Task: estimate the rev-vdW-DF2 result for a 1,3-cyclohexadiene molecule adsorbed on the (211) surface of rhodium (chd: 1,3-cyclohexadiene) (remark: this method missed its lab check on binding energies).
Answer: harmonic Gibbs free energy of adsorption at 10 Pa and 200 °C -1.59 eV, harmonic Gibbs free energy of adsorption at 10 Pa and 300 °C -1.32 eV and harmonic Gibbs free energy of adsorption at 10 Pa and 400 °C -1.04 eV

Q: What does rev-vdW-DF2 give for Si2H6 adsorbed on Si-terminated TaSi2(10-12) precovered with 6.5 I per nm² (1.53 nm² cell) (remark: this method missed its lab check on clean surfaces; the surface itself rearranges; an adsorbed state may be short-lived; the search may have missed a lower arrangement of the layer)?
A: The adsorption energy (negative values indicate binding) is -0.35 eV.

Task: estimate the LAK on r2SCAN geometries result for an O atom (bonded to 2 In and 1 Ga; 3.24 Å from the defect) at interstitial H (charge -1; as H on metal; nearest metals In at 1.8 Å, Ga at 1.9 Å, Zn at 3.3 Å, In at 3.4 Å and In at 3.4 Å) in amorphous In-Ga-Zn oxide (In:Ga:Zn = 2:2:1) (remark: such values missed their lab check; a learned potential made the glass; usually not the lowest form at this charge; includes a lasting rearrangement of the glass).
Answer: ¹⁷O quadrupole coupling C_Q (eQV_zz/h) 2.54 MHz

Task: estimate the DFT-PBEsol result for W substituting for Si at the coincidence interface of tetragonal WSi2(110) with Si-terminated 3C-SiC(111) (one antisite atom per 0.71 nm², 4:9 coincidence of surface cells, 0.2° rotation, SiC strained by -1.7% and -2.5%) (remark: the same calculation in r2SCAN missed its lab check; an idealized interface, with no sites tried inside the SiC).
Answer: ΔW_sep per antisite (Rice–Wang), antisite on the WSi₂ fracture surface, negative if embrittling 0.03 eV

Task: estimate the scalar-relativistic MP2 result for an isolated pair of neutral Kr and Tl atoms (lowest electronic state found, head-on collision, by centre-of-mass energy) (remark: not checked against measurements; lacks spin-orbit coupling, which matters here).
Answer: r_min at 1 eV 2.545 Å, r_min at 3 eV 2.234 Å, r_min at 10 eV 1.875 Å, r_min at 30 eV 1.556 Å and r_min at 100 eV 1.231 Å

Task: estimate the scalar-relativistic PBE0 result for a two-atom system of uncharged Zn and Tl in free space (head-on approach along the lowest potential curve found, at the stated c.m. energy) (remark: not checked against measurements; lacks spin-orbit coupling, which matters here).
Answer: r_min at 1 eV 2.174 Å, r_min at 3 eV 1.966 Å, r_min at 10 eV 1.694 Å, r_min at 30 eV 1.436 Å and r_min at 100 eV 1.158 Å

Task: estimate the transition-state theory on rev-vdW-DF2 with r2SCAN+rVV10's prefactor result for Ta_1 on clean AlN(101̄0) (remark: the same calculation in r2SCAN+rVV10 missed its lab check on barriers; assumes that the spin changes freely along the path).
Answer: per-path rate constant for hopping in the direction with the second-lowest barrier at 25 °C 9e-43 s⁻¹, per-path rate constant for hopping in the direction with the second-lowest barrier at 100 °C 1.1e-31 s⁻¹, per-path rate constant for hopping in the direction with the second-lowest barrier at 250 °C 5e-19 s⁻¹ and per-path rate constant for hopping in the direction with the second-lowest barrier at 400 °C 5.2e-12 s⁻¹

Task: estimate the ωB97M-V//ωB97X-D3(BJ) result for the dissociative attachment of a free electron to RhBr(CO) (gas phase, products Rh(CO)⁻ and Br) (remark: not checked against measurements; unsure, as CCSD(T) disagrees).
Answer: thermochemical threshold Eth(0 K) 1.84 eV

Q: What does PBE0-D3(BJ) give for the gas-phase reaction SiCl(CH3)3 → C2H6 + SiClCH3 (remark: not checked against measurements)?
A: The molar enthalpy of reaction at 298 K is 255.5 kJ mol⁻¹ and the reaction entropy ΔS at T = 298 K and p = 1 bar is 162 J/(mol K).

Task: estimate the ωB97M-V//ωB97X-D3(BJ) result for the formation of Co(CH₂CHCH₂)(SiH₂Cl)Cl(CO)₂ from Co(CH₂CHCH₂)(CO)₂ and SiH₂Cl₂ by gas-phase oxidative addition (remark: this method missed its lab check on activation energies).
Answer: activation enthalpy ΔH‡ at 298 K for the singlet pathway from isolated reactants 50.4 kJ mol⁻¹

Task: estimate the r2SCAN+rVV10 result for the etch step XeF2(g) → F (on 1 W) + XeF (on 3 W) (XeF2 breaking its Xe-F bond) on bare WC(0001), ending in W (0.88 nm² cell).
Answer: ΔZPE of reaction (separated reactants → product) 0.00 eV

Q: What does PBEsol ΔSCF on r2SCAN+rVV10 geometries give for an N atom (in NH2; bonded to 2 H, and to 2 Ir of the surface) of the adsorbed product of the step NH3 → NH2* + H* (NH3 dissociates at a bond to H) on pristine Ir(111) (0.98 nm⁻² coverage) (remark: not checked against measurements; the product may have lower forms)?
A: The shift in N 1s core ionisation energy (binding energy plus adsorbate-free surface work function) relative to nitrogen attached to 3 H in NH₃ gas is -1.34 eV.

Q: What does rev-vdW-DF2 give for an adlayer of CH3 on Si/Ti-terminated C54-TiSi2(131) (axes a < b < c) (1.11 nm² cell) (remark: not checked against measurements; the surface itself rearranges; at best metastable in rev-vdW-DF2)?
A: The E_ads per adsorbate at 11.8 nm⁻² (average, negative = bound) is -1.64 eV.

Q: What does DFT-r2SCAN give for wurtzite AlN with 8.33% Zn and 8.33% Zr on the cation sublattice ((0001) growth plane, +3% biaxial strain, disorder represented by a single quasi-random Al₄₀Zn₄Zr₄N₄₈ supercell) (remark: not checked against measurements)?
A: The low-frequency dielectric constant for E ⊥ c, clamped cell is 9.49 and the εzz (static, z ∥ c) at constant strain is 12.77.

Task: estimate the transition-state theory on r2SCAN+rVV10 result for the reaction CF3C2H4SH → C3H4F3S* + H* (by S-H scission) on bare Cu(111) surface (surface cell area 0.88 nm², p = 10 Pa) (remark: this method missed its lab check on sticking probabilities).
Answer: Arrhenius Ea of the reaction from the adsorbed state at 250 °C 0.28 eV, log10(A / s⁻¹) for the reaction from the adsorbed state at 250 °C 13.0, log10 of the rate constant from the adsorbed state in s⁻¹ at 250 °C 10.3, log10 of the backward rate constant (s⁻¹) at 250 °C 2.5 and log10 of the probability of reaction per gas-surface collision at 250 °C 0.0

Q: What does r2SCAN with a full core hole give for an O atom (neighbours Zn at 1.87 Å (which has 4 O), Zn at 1.92 Å (4 O), In at 2.12 Å (5 O); 3.22 Å from the defect) at an O vacancy (charge +2; the missing O was bonded to 1 In, 1 Ga and 2 Zn; nearest metals Zn at 2.4 Å, Zn at 2.4 Å, Ga at 2.6 Å, Zn at 3.3 Å and Ga at 3.4 Å) in a-InGaZnO (In:Ga:Zn = 1:1:2) (1 eV broadening, energies calibrated against the measured ZnO peak) (remark: not checked against measurements; a learned potential made the glass; includes a lasting rearrangement of the glass)?
A: The cross section at the 1st of 3 maxima in the O K-edge NEXAFS spectrum is 0.81 Mb, the σ_peak (O K-edge, 2nd of 3 peaks) is 0.80 Mb and the O K-edge XAS peak height (absolute cross section, 3rd of 3 peaks) is 0.67 Mb.